| Formula | System | Theory | Remark | Result |
|---|---|---|---|---|
| an isolated pair of neutral Ca and Sb atoms | lowest electronic state found, head-on collision, by centre-of-mass energy | scalar-relativistic MP2 | not checked against measurements | r_min at 1000 eV 0.606 Å; r_min at 3000 eV 0.4129 Å |
| an isolated pair of neutral B and Cs atoms | lowest electronic state found, head-on collision, by centre-of-mass energy | scalar-relativistic MP2 | not checked against measurements | r_min at 3000 eV 0.2601 Å |
| an isolated pair of neutral C and As atoms | lowest electronic state found, head-on collision, by centre-of-mass energy | scalar-relativistic ωB97M-V | not checked against measurements | r_min at 1 eV 1.310 Å; r_min at 3 eV 1.266 Å; r_min at 10 eV 1.162 Å; r_min at 30 eV 1.004 Å; r_min at 100 eV 0.769 Å; r_min at 300 eV 0.556 Å |
| isolated neutral Na–Bi diatomic system | lowest electronic state found, head-on collision, by centre-of-mass energy | scalar-relativistic CCSD(T) | not checked against measurements | r_min at 1000 eV 0.557 Å; r_min at 3000 eV 0.383 Å |
| isolated neutral Li–Y diatomic system | lowest electronic state found, head-on collision, by centre-of-mass energy | scalar-relativistic CCSD(T) | not checked against measurements | r_min at 1 eV 1.980 Å; r_min at 30 eV 1.026 Å; r_min at 100 eV 0.725 Å; r_min at 300 eV 0.501 Å; r_min at 1000 eV 0.307 Å; r_min at 3000 eV 0.1764 Å |
| isolated neutral Sc–Rb diatomic system | lowest electronic state found, head-on collision, by centre-of-mass energy | scalar-relativistic CCSD(T) | not checked against measurements | r_min at 1000 eV 0.555 Å |
| an isolated pair of neutral Ni and Rh atoms | lowest electronic state found, head-on collision, by centre-of-mass energy | scalar-relativistic CCSD(T) | not checked against measurements | r_min at 10 eV 1.464 Å; r_min at 30 eV 1.269 Å; r_min at 100 eV 1.031 Å; r_min at 300 eV 0.812 Å; r_min at 1000 eV 0.605 Å; r_min at 3000 eV 0.4323 Å |
| an isolated pair of neutral Ge and Se atoms | lowest electronic state found, head-on collision, by centre-of-mass energy | scalar-relativistic Hartree-Fock | not checked against measurements | r_min at 1000 eV 0.596 Å; r_min at 3000 eV 0.4146 Å |
| an isolated pair of neutral Ga and Hg atoms | lowest electronic state found, head-on collision, by centre-of-mass energy | scalar-relativistic r²SCAN | not checked against measurements | r_min at 1000 eV 0.677 Å; r_min at 3000 eV 0.4995 Å |
| isolated neutral Lu–Pt diatomic system | lowest electronic state found, head-on collision, by centre-of-mass energy | scalar-relativistic Hartree-Fock | not checked against measurements; lacks spin-orbit coupling, which matters here | r_min at 1 eV 1.894 Å; r_min at 3 eV 1.825 Å; r_min at 10 eV 1.665 Å; r_min at 30 eV 1.458 Å; r_min at 100 eV 1.210 Å |
| isolated neutral Li–Li atom pair | lowest electronic state found, head-on collision, by centre-of-mass energy | scalar-relativistic Hartree-Fock | not checked against measurements | r_min at 1 eV 1.862 Å; r_min at 3 eV 1.372 Å; r_min at 10 eV 0.864 Å; r_min at 30 eV 0.598 Å; r_min at 100 eV 0.3695 Å; r_min at 300 eV 0.1973 Å |
| an isolated pair of neutral V and Mn atoms | lowest electronic state found, head-on collision, by centre-of-mass energy | scalar-relativistic ωB97M-V | not checked against measurements | r_min at 1 eV 1.593 Å; r_min at 3 eV 1.414 Å; r_min at 10 eV 1.240 Å; r_min at 30 eV 1.077 Å; r_min at 100 eV 0.871 Å; r_min at 300 eV 0.687 Å |
| isolated neutral Be–N diatomic system | lowest electronic state found, head-on collision, by centre-of-mass energy | scalar-relativistic PBE0 | not checked against measurements | r_min at 1000 eV 0.170 Å; r_min at 3000 eV 0.0836 Å |
| isolated neutral Pd–Hf diatomic system | lowest electronic state found, head-on collision, by centre-of-mass energy | scalar-relativistic MP2 | not checked against measurements | r_min at 300 eV 0.940 Å; r_min at 1000 eV 0.716 Å; r_min at 3000 eV 0.529 Å |
| isolated neutral Al–Al atom pair | lowest electronic state found, head-on collision, by centre-of-mass energy | scalar-relativistic r²SCAN | not checked against measurements | r_min at 1 eV 1.850 Å; r_min at 3 eV 1.718 Å; r_min at 10 eV 1.461 Å; r_min at 30 eV 1.129 Å; r_min at 100 eV 0.811 Å; r_min at 300 eV 0.594 Å |
| an isolated pair of neutral Os and Pb atoms | lowest electronic state found, head-on collision, by centre-of-mass energy | scalar-relativistic CCSD(T) | not checked against measurements; lacks spin-orbit coupling, which matters here | r_min at 1 eV 2.041 Å; r_min at 3 eV 1.962 Å; r_min at 10 eV 1.800 Å; r_min at 30 eV 1.579 Å; r_min at 100 eV 1.299 Å |
| isolated neutral Fe–Zr diatomic system | lowest electronic state found, head-on collision, by centre-of-mass energy | scalar-relativistic LDA | not checked against measurements | r_min at 1000 eV 0.589 Å; r_min at 3000 eV 0.4094 Å |
| isolated neutral Ar–Ta diatomic system | lowest electronic state found, head-on collision, by centre-of-mass energy | scalar-relativistic CCSD(T) | not checked against measurements | r_min at 300 eV 0.834 Å; r_min at 1000 eV 0.595 Å |
| isolated neutral Ti–Sn diatomic system | lowest electronic state found, head-on collision, by centre-of-mass energy | scalar-relativistic CCSD(T) | not checked against measurements | r_min at 3000 eV 0.4205 Å |
| an isolated pair of neutral Ru and Sb atoms | lowest electronic state found, head-on collision, by centre-of-mass energy | scalar-relativistic ωB97M-V | not checked against measurements | r_min at 1000 eV 0.709 Å; r_min at 3000 eV 0.511 Å |
| isolated neutral N–Cr diatomic system | lowest electronic state found, head-on collision, by centre-of-mass energy | scalar-relativistic ωB97M-V | not checked against measurements | r_min at 1000 eV 0.3501 Å; r_min at 3000 eV 0.2166 Å |
| an isolated pair of neutral He and Ge atoms | lowest electronic state found, head-on collision, by centre-of-mass energy | scalar-relativistic CCSD(T) | not checked against measurements | r_min at 1 eV 1.639 Å; r_min at 3 eV 1.339 Å; r_min at 10 eV 1.053 Å; r_min at 30 eV 0.820 Å; r_min at 100 eV 0.580 Å; r_min at 300 eV 0.3809 Å |
| isolated neutral Tc–Cd diatomic system | lowest electronic state found, head-on collision, by centre-of-mass energy | scalar-relativistic MP2 | not checked against measurements | r_min at 1 eV 2.254 Å; r_min at 3 eV 2.049 Å; r_min at 10 eV 1.775 Å; r_min at 30 eV 1.494 Å; r_min at 100 eV 1.184 Å; r_min at 300 eV 0.931 Å |
| isolated neutral Mn–Br diatomic system | lowest electronic state found, head-on collision, by centre-of-mass energy | scalar-relativistic PBE0 | not checked against measurements | r_min at 1 eV 1.761 Å; r_min at 3 eV 1.676 Å; r_min at 10 eV 1.505 Å; r_min at 30 eV 1.289 Å; r_min at 100 eV 1.024 Å; r_min at 300 eV 0.796 Å |